Calculated properties

r²SCAN run on tetragonal Ti4NiRh3 (P4/mmm) finished: permittivity at 633 nm (ε1) = 0.48, permittivity at 633 nm (ε2) = 14
r²SCAN run on orthorhombic CoZn (Pmma) finished: permittivity at 633 nm (ε1) = -6.1, permittivity at 633 nm (ε2) = 20
r²SCAN run on tetragonal La2Pd4InSn3 (P-4m2) finished: permittivity at 633 nm (ε1) = -5.8, permittivity at 633 nm (ε2) = 14
r²SCAN run on cubic ScFe4Al (F-43m) finished: permittivity at 633 nm (ε1) = -3.4, permittivity at 633 nm (ε2) = 19
r²SCAN run on orthorhombic MgNiB4 (Cmmm) finished: permittivity at 633 nm (ε1) = 7.9, permittivity at 633 nm (ε2) = 12
r²SCAN run on rhombohedral ScZn17Al (R3m) finished: permittivity at 633 nm (ε1) = -11, permittivity at 633 nm (ε2) = 37
r²SCAN run on tetragonal Y3Ga2 (P4/mbm) finished: permittivity at 633 nm (ε1) = -7.6, permittivity at 633 nm (ε2) = 12
r²SCAN run on Sr2Au7Sn (P-4m2) finished: permittivity at 633 nm (ε1) = -7.7, permittivity at 633 nm (ε2) = 13
r²SCAN run on cubic RhPdCuSb (F-43m) finished: permittivity at 633 nm (ε1) = -2.9, permittivity at 633 nm (ε2) = 12
r²SCAN run on tetragonal HfSnSb (P4/nmm) finished: permittivity at 633 nm (ε1) = 11, permittivity at 633 nm (ε2) = 16
r²SCAN run on hexagonal Ba3In2Al3 (P6_3/mmc) finished: permittivity at 633 nm (ε1) = 1.1, permittivity at 633 nm (ε2) = 20
r²SCAN run on cubic Ni3RhSe4 (P-43m) finished: permittivity at 633 nm (ε1) = -6.3, permittivity at 633 nm (ε2) = 12